Computed values

When orthorhombic BaGeAsP (space group I2_12_12_1, orthorhombic) is calculated with MACE-MPA-0 (machine-learned potential), the shear modulus (Hill average) is 13.36 GPa, the Young's modulus (Hill average) is 36.37 GPa, the highest zone-centre vibration of the computed cell is 336.4 cm⁻¹, the energy of mixing from BaGeP2 and BaGeAs2 in the I-42d structure is 15.47 meV/atom, the Poisson's ratio (Hill average) is 0.361 and the longitudinal speed of sound in a polycrystal is 3.622 km/s.

We ran hybrid DFT (HSE06) on monoclinic MoSi2O6 (space group C2/c, monoclinic) and found that its theoretical smallest direct gap is 1.232 eV.

We ran hybrid DFT (HSE06) on Sn_As in tetragonal AgAl3As2Se2 (space group P-4m2, tetragonal) (sublattice concentration 1/8) and found that its theoretical widest gap near the Fermi level is 0.712 eV, its theoretical gap between filled and empty levels is 0.000 eV and its largest spin moment on one atom is 0.270 μB.

When ZnAl2O4 (space group Cmcm) is calculated with rigid-ion Morse (force field), the bulk modulus is 234 GPa. As measured, ZnAl2O4 (gahnite, Fd-3m) has a bulk modulus of 209 GPa (single crystal, adiabatic, natural crystal, ultrasonic).

We ran DFT (LDA) on cubic ordered Ba0.5Sr0.5Ta0.5Nb0.5O3 (space group F-43m, cubic) and found that its volume is 13.1 Å³/atom.

When monoclinic Al2In2BN2As3 (space group Pm, monoclinic) is calculated with hybrid DFT (HSE06), the theoretical band gap is 0.00 eV.

When tetragonal Pt7SnSb2 (platinum tin antimonide) (space group I4/mmm, tetragonal) is calculated with rev-vdW-DF2, the density of states within about 0.2 eV of the Fermi level is 0.246 states/eV per atom.

When monoclinic Sc2MnNiO6 (scandium manganese nickel oxide) (space group P2_1/c, monoclinic) is calculated with DFT (PBEsol) (remark: not the ground state), the largest spin moment on one atom is 2.574 μB.

We ran DFT (PBEsol) on Na_Sn in cubic lanthanum stannate (space group Fd-3m, cubic) (sublattice concentration 1/8) and found that its substitution energy is 7.00 eV.

When Ni4In2Sn5Bi (space group P-42m) is calculated with DFT (PBEsol), the longitudinal speed of sound in a polycrystal is 3.979 km/s, the transverse speed of sound in a polycrystal is 2.001 km/s and the elastic Debye temperature is 245.6 K.

When Li_Mg in orthorhombic MgPd3O6 (magnesium palladium oxide) (space group Cmmm, orthorhombic) (sublattice concentration 1/4) is calculated with vdW-DF-C09 (remark: doubtful), the theoretical widest gap near the Fermi level is 0.451 eV.

We ran DFT (PBEsol) on HfCrFeAl (space group F-43m) and found that its magnetic moment is 0.75 μB/atom.